DFT-PBEsol run on BaSb₂Al₂O₇ (No. 155), ε_[112̄0] = -2.4%, uniaxial finished: elastic strain energy = 2.275 meV/atom, uniaxial stress σ (positive in tension) = -1.685 GPa
rSCAN run on magnesium boronitride (No. 123), ε_[110] = -1.2%, uniaxial finished: elastic strain energy = 0.796 meV/atom, uniaxial stress σ (positive in tension) = -1.916 GPa
PET-OMat-S+D3(BJ) (machine-learned potential) run on Cd2Zn3SSe4 (R3m), -3% biaxial strain in the (11-20) plane finished: elastic strain energy = 13.43 meV/atom, mean biaxial stress (tension positive) = -2.896 GPa
DFT-r2SCAN run on CuAu-ordered copper indium disulfide (No. 115), +0.5% isotropic strain within the (001) plane finished: elastic strain energy = 0.267 meV/atom, mean biaxial stress (tension positive) = 0.398 GPa